Simulation summary

| compound | symmetry | system | method | remark | result |
|---|---|---|---|---|---|
| Ga₂AsBi | R3m, #160 | point defect Te_{As}, 1 of 13 replaced | DFT-r2SCAN | - | average DOS within approximately ±0.4 eV of the Fermi level 0.094 states/eV per atom |
| HfZr₃TiN₅ | Imm2, #44 | - | DFT-PBEsol | - | average DOS within approximately ±0.4 eV of the Fermi level 0.353 states/eV per atom; ΔH_mix relative to HfZr₄N₅ (Immm) and HfTi₄N₅ (Immm) 23.78 meV per atom |
| Pb₂ZrTiO₆ | Pm, #6 | point defect V_{O}⁰ (next to 2 Zr), 30-site supercell, all Δμ = 0 relative to the elemental phases | DFT-PBEsol | - | defect formation energy 5.21 eV |
| cristobalite-like GeSe₂ | I-42d, #122 | (110) slab, slab thickness = 10.2 Å | DFT (LDA) | doubtful: it includes the strain energy of another functional's geometry | surface energy γ 0.62 J/m^2 |
| MoGeSi | Pmn2₁, #31 | point defect V_{Ge}⁰ (8-fold site), 24-atom host supercell | DFT-PBE | - | mean outward displacement of first-shell atoms from the defect site -0.066 Å; largest displacement of a host atom 0.188 Å |
| Zn₃GaBN₄ | Cc, #9 | - | PBE+D3(BJ) | - | volume 12.3 Å^3/atom |
| CoNiSi2As2 | R3m | (11-20) surface, 6.1 Å film | DFT (LDA) | - | average DOS within approximately ±0.2 eV of the Fermi level 0.590 states/eV per atom |
| MgZnCd2O4 | Amm2 | - | DFT-PBE | doubtful: it includes the strain energy of another functional's geometry | ΔH_mix relative to MgZn₃O₄ (Amm2) and MgCd₃O₄ (Amm2) 3.973 meV per atom |